DFT results

RPBE run on Mo diffusing along the (11-23)[1-100] STGB of hcp Ru (remark: the same calculation in r2SCAN missed its lab check) finished: Q along [1-100] (formation + migration) = 2.49 eV, Q along [11-2-2] (formation + migration) = 2.74 eV
DFT-r2SCAN run on Si diffusion along the Σ19 (116)[1-10] symmetric tilt grain boundary in bcc Mo (remark: this method missed its lab check) finished: Q along [1-10] (formation + migration) = 1.53 eV
DFT-r2SCAN run on Ga diffusion in bulk fcc Cu (remark: this method missed its lab check) finished: Q (formation + migration) = 1.87 eV
DFT-r2SCAN run on Ta diffusion along the Σ11 [1-10] symmetric tilt boundary with a (113) boundary plane in fcc Ir (remark: this method missed its lab check) finished: Q along [1-10] (formation + migration) = 2.73 eV, Q along [33-2] (formation + migration) = 3.93 eV, activation energy in the easiest direction minus the bulk value = -1.65 eV, ΔQ + E_seg for the direction of lowest activation energy, with ΔQ = Q_gb − Q_bulk = -1.72 eV
RPBE run on titanium diffusion along the Σ5 (310)[001] symmetric tilt grain boundary in fcc rhodium (remark: the same calculation in r2SCAN missed its lab check; may depend on the cell's width) finished: Q along [001] (formation + migration) = 1.38 eV, Q along [1-30] (formation + migration) = 1.44 eV, activation energy in the easiest direction minus the bulk value = -2.08 eV, ΔQ + E_seg for the direction of lowest activation energy, with ΔQ = Q_gb − Q_bulk = -2.23 eV